Simulation summary

We ran HISS on an O vacancy with added H and F near the interface of Al2O3 on GaN(0001) (0.8 Å into the amorphous Al2O3 from interface 1, the Ga face, (0001), of GaN against Al2O3) (remark: one site in one model; a lower structure may be missing; not checked against measurements) and found that its passivation energy relative to molecular H₂ and F₂, EF at GaN mid-gap, negative when exothermic is -5.68 eV and its passivation reaction energy (negative if exothermic) from HF (Fermi level at mid-gap of GaN) is -2.64 eV.